First-principles data

a-ZrO2/a-Al2O3 stack, Zr atom (bonded to 6 O at 2.04 to 2.31 Å; 2.5 Å from the defect's centre; 4.1 Å into the amorphous ZrO2 from the interface) at an O vacancy (charge +2; 5.6 Å into the amorphous ZrO2 from the interface) in a stack
functional: r²SCAN ΔSCF on HSE06 geometries
remark: atoms' shifts narrowly missed their lab check; one small model of the interface; includes a wider rearrangement of the stack
Zr 3d XPS peak shift toward higher binding energy from the average position inside the amorphous ZrO2 before the defect is introduced: 0.50 eV